Task: estimate the DFT-r2SCAN result for AgFeVF6 in P42nm.
Answer: largest atomic spin magnetic moment 3.730 μ_B